Simulation summary

Compound & Symmetry & System & Method & Remark & Result \\
\hline
amorphous In-Ga-Zn oxide (In:Ga:Zn = 1:4:1) & - & Ga atom (bonded to 4 O; to 5 O without the defect; 2.12 Å from the defect) at an O vacancy (charge 0; the missing O was bonded to 3 Ga; nearest metals Ga at 1.4 Å, Ga at 1.6 Å, Ga at 2.1 Å, Ga at 2.8 Å and Ga at 3.4 Å) & r2SCAN meta-GGA & such values missed their lab check; a learned potential made the glass & quadrupole coupling C_Q of ⁷¹Ga -22.4 MHz; field-gradient asymmetry η 0.16 \\
interstitial H near the interface of amorphous HfO2 on amorphous InGa3Zn2O8 & - & 1.1 Å into the amorphous InGa3Zn2O8 from interface 1, bonded to 1 O at charge +1, bonded to 2 Zn at charge -1 & TASK & one site in one model; one charge is only metastable; the glass itself may hold the carrier; the same calculation in HSE06 missed its lab check & transition level above valence band of amorphous InGa3Zn2O8 (+1/-1) 2.91 eV \\
reaction SiI* → I* + Si* on Mo/Si-terminated tetragonal MoSi2(110) & - & - & RPBE//rev-vdW-DF2 & no saddle, as the path falls straight to the products & energy of the proposed path's top above the adsorbed reactant 0.08 eV \\
otherwise H-terminated Si$_{0.25}$Ge$_{0.75}$(001)-(2×1) & - & reaction Ge2H6(g) → GeH3* + GeH3* (dissociative adsorption) at the two atoms of one dimer (bare Si and bare Si), 2.51 nm² cell & rev-vdW-DF2//r2SCAN+rVV10 & not checked against measurements; one random arrangement of the alloy & adsorption energy before reaction (negative if bound) -0.50 eV; reaction energy (from the separated reactants to the product, at the best site found) -2.36 eV \\
clean copper (111) surface & - & bis(hexafluoroacetylacetonato)copper adsorbed, 1.48 nm² cell, gas at 10 Pa & transition-state theory on r2SCAN+rVV10 & a lower, reacted state exists; the adsorbed molecule has a nearly broken bond & log10 of the equilibrium fractional coverage by the intact molecule, ignoring reactions (250 °C) 0.0 \\
gas-phase dissociation Hacac → acac + H & - & parent molecule: acetylacetone (enol), acac: the neutral radical of the acetylacetonato ligand & B2GP-PLYP-D3(BJ)//ωB97X-D3(BJ) & not checked against measurements & bond dissociation energy at 0 K 4.05 eV \\
pristine (0001) facet of α-phase Al$_2$O$_3$ & - & Cl atom (bonded to Al of the surface) of reacted Si2Cl6 (split into Cl5Si2 (on Al and O) and Cl (on Al)), coverage 0.73 per nm² & HSE06 ΔSCF on r2SCAN+rVV10 geometries & not checked against measurements; other products may be lower & core-level Cl 2p3/2 binding-energy shift (relative to Cl bonded to Si in gaseous Si2Cl6) -2.87 eV \\
wurtzite AlN & No. 186 & Pb$_{Al}$, charge -1 & r2SCAN meta-GGA & - & distance from Pb to N (the 3 nearest N) 2.28 Å; stretching force constant between Pb and N (the 3 nearest N) 8.0 eV/Å²; distance from Pb to N (the 4th nearest N) 2.55 Å; stretching force constant between Pb and N (the 4th nearest N) 3.0 eV/Å² \\